TaF$_5$ + Al(CH$_3$)$_2$Cl → TaClF$_4$ + Al(CH$_3$)$_2$F (gas-phase ligand exchange) / collision-limit rate theory on ωB97M-V//ωB97X-D3(BJ) (remark: not checked against measurements; no saddle was found, and the real rate may be far lower; the pair may be trapped as a complex) / upper limit to log10 of the reaction efficiency k/k$_{coll}$ at 100 °C (high-pressure limit) -0.8 / upper limit to log10 of the reaction efficiency k/k$_{coll}$ at 200 °C (high-pressure limit) -0.6 / upper limit to log10 of the reaction efficiency k/k$_{coll}$ at 300 °C (high-pressure limit) -0.5 / upper limit to log10 of the reaction efficiency k/k$_{coll}$ at 400 °C (high-pressure limit) -0.4
the gas-phase oxidative addition Co(CH2CHCH2)(CO)2 + SiH2Cl2 → CoH(CH2CHCH2)(SiHCl2)(CO)2 / collision-limit rate theory on ωB97M-V//ωB97X-D3(BJ) (remark: this method missed its lab check on rates; no saddle was found, and the real rate may be far lower; a species has a lower, rearranged form; may be far slower at low pressure; the bond is only partly broken in the product) / upper limit to log10 of the reaction efficiency k/k$_{coll}$ at 200 °C (high-pressure limit) -0.4 / upper limit to log10 of the reaction efficiency k/k$_{coll}$ at 300 °C (high-pressure limit) -1.2 / upper limit to log10 of the reaction efficiency k/k$_{coll}$ at 400 °C (high-pressure limit) -1.8
the gas-phase ligand exchange Al(CH3)2Cl + AlH3 → AlH(CH3)Cl + AlH2(CH3) / collision-limit rate theory on ωB97M-V//ωB97X-D3(BJ) (remark: not checked against measurements; no saddle was found, and the real rate may be far lower; the pair may be trapped as a complex) / upper limit to log10 of the reaction efficiency k/k$_{coll}$ at 100 °C (high-pressure limit) -0.1 / upper limit to log10 of the reaction efficiency k/k$_{coll}$ at 200 °C (high-pressure limit) -0.1 / upper limit to log10 of the reaction efficiency k/k$_{coll}$ at 300 °C (high-pressure limit) -0.1 / upper limit to log10 of the reaction efficiency k/k$_{coll}$ at 400 °C (high-pressure limit) -0.1
AlF$_3$ + BH$_3$ → AlHF$_2$ + BH$_2$F (gas-phase ligand exchange) / collision-limit rate theory on ωB97M-V//ωB97X-D3(BJ) (remark: not checked against measurements; no saddle was found, and the real rate may be far lower) / upper limit to log10 of the reaction efficiency k/k$_{coll}$ at 100 °C (high-pressure limit) -0.9 / upper limit to log10 of the reaction efficiency k/k$_{coll}$ at 200 °C (high-pressure limit) -0.6 / upper limit to log10 of the reaction efficiency k/k$_{coll}$ at 300 °C (high-pressure limit) -0.4 / upper limit to log10 of the reaction efficiency k/k$_{coll}$ at 400 °C (high-pressure limit) -0.3
homogeneous gas-phase protolytic reaction between WOF$_4$ and HCOOH producing WO(HCOO)F$_3$ and HF / collision-limit rate theory on ωB97M-V//ωB97X-D3(BJ) (remark: this method missed its lab check on rates; no saddle was found, and the real rate may be far lower) / upper limit to log10 of the reaction efficiency k/k$_{coll}$ at 100 °C (high-pressure limit) -3.2 / upper limit to log10 of the reaction efficiency k/k$_{coll}$ at 200 °C (high-pressure limit) -2.7 / upper limit to log10 of the reaction efficiency k/k$_{coll}$ at 300 °C (high-pressure limit) -2.4 / upper limit to log10 of the reaction efficiency k/k$_{coll}$ at 400 °C (high-pressure limit) -2.1
insertion reaction ScCl$_3$ + SiF$_2$ → Sc(SiClF$_2$)Cl$_2$ in the gas phase / collision-limit rate theory on ωB97M-V//ωB97X-D3(BJ) (remark: this method missed its lab check on rates; no saddle was found, and the real rate may be far lower; one step's saddle wasn't found in DFT; may be far slower at low pressure; the bond is only partly broken in the product) / upper limit to log10 of the reaction efficiency k/k$_{coll}$ at 400 °C (high-pressure limit) -0.2
the gas-phase protolysis AlF3 + (CH3)2NNH2 → Al(CH3N(CH3)NH)F2 + HF / collision-limit rate theory on ωB97M-V//ωB97X-D3(BJ) (remark: this method missed its lab check on rates; no saddle was found, and the real rate may be far lower; the pair may be trapped as a complex) / upper limit to log10 of the reaction efficiency k/k$_{coll}$ at 100 °C (high-pressure limit) -8.5 / upper limit to log10 of the reaction efficiency k/k$_{coll}$ at 200 °C (high-pressure limit) -6.9 / upper limit to log10 of the reaction efficiency k/k$_{coll}$ at 300 °C (high-pressure limit) -5.8 / upper limit to log10 of the reaction efficiency k/k$_{coll}$ at 400 °C (high-pressure limit) -5.0
the gas-phase protolysis Cu(Me-amd) + CH3OH → Cu(CH3O) + HMe-amd, HMe-amd: N,N'-dimethylacetamidine, Me-amd: N,N'-dimethylacetamidinate / collision-limit rate theory on ωB97M-V//ωB97X-D3(BJ) (remark: this method missed its lab check on rates; no saddle was found, and the real rate may be far lower; the pair may be trapped as a complex) / upper limit to log10 of the reaction efficiency k/k$_{coll}$ at 100 °C (high-pressure limit) -6.9 / upper limit to log10 of the reaction efficiency k/k$_{coll}$ at 200 °C (high-pressure limit) -5.3 / upper limit to log10 of the reaction efficiency k/k$_{coll}$ at 300 °C (high-pressure limit) -4.2 / upper limit to log10 of the reaction efficiency k/k$_{coll}$ at 400 °C (high-pressure limit) -3.5
gas-phase ligand exchange InCp + AlCl3 → InCl + AlCpCl2 / collision-limit rate theory on ωB97M-V//ωB97X-D3(BJ) (remark: not checked against measurements; no saddle was found, and the real rate may be far lower; one step's saddle wasn't found in DFT) / upper limit to log10 of the reaction efficiency k/k$_{coll}$ at 100 °C (high-pressure limit) -2.4 / upper limit to log10 of the reaction efficiency k/k$_{coll}$ at 200 °C (high-pressure limit) -1.8 / upper limit to log10 of the reaction efficiency k/k$_{coll}$ at 300 °C (high-pressure limit) -1.4 / upper limit to log10 of the reaction efficiency k/k$_{coll}$ at 400 °C (high-pressure limit) -1.2
gas-phase ligand exchange CuCl + SiH3N(CH3)2 → Cu(N(CH3)2) + SiH3Cl / collision-limit rate theory on ωB97M-V//ωB97X-D3(BJ) (remark: not checked against measurements; no saddle was found, and the real rate may be far lower; the pair may be trapped as a complex) / upper limit to log10 of the reaction efficiency k/k$_{coll}$ at 100 °C (high-pressure limit) -15.5 / upper limit to log10 of the reaction efficiency k/k$_{coll}$ at 200 °C (high-pressure limit) -12.2 / upper limit to log10 of the reaction efficiency k/k$_{coll}$ at 300 °C (high-pressure limit) -10.0 / upper limit to log10 of the reaction efficiency k/k$_{coll}$ at 400 °C (high-pressure limit) -8.5
homogeneous gas-phase protolytic reaction between AlF$_3$ and CH$_3$OH producing Al(CH$_3$O)F$_2$ and HF / collision-limit rate theory on ωB97M-V//ωB97X-D3(BJ) (remark: this method missed its lab check on rates; no saddle was found, and the real rate may be far lower; the pair may be trapped as a complex) / upper limit to log10 of the reaction efficiency k/k$_{coll}$ at 100 °C (high-pressure limit) -5.5 / upper limit to log10 of the reaction efficiency k/k$_{coll}$ at 200 °C (high-pressure limit) -4.3 / upper limit to log10 of the reaction efficiency k/k$_{coll}$ at 300 °C (high-pressure limit) -3.6 / upper limit to log10 of the reaction efficiency k/k$_{coll}$ at 400 °C (high-pressure limit) -3.0
the gas-phase ligand exchange HfCl4 + AlH3 → HfHCl3 + AlH2Cl / collision-limit rate theory on ωB97M-V//ωB97X-D3(BJ) (remark: not checked against measurements; no saddle was found, and the real rate may be far lower) / upper limit to log10 of the reaction efficiency k/k$_{coll}$ at 100 °C (high-pressure limit) -3.1 / upper limit to log10 of the reaction efficiency k/k$_{coll}$ at 200 °C (high-pressure limit) -2.2 / upper limit to log10 of the reaction efficiency k/k$_{coll}$ at 300 °C (high-pressure limit) -1.5 / upper limit to log10 of the reaction efficiency k/k$_{coll}$ at 400 °C (high-pressure limit) -1.1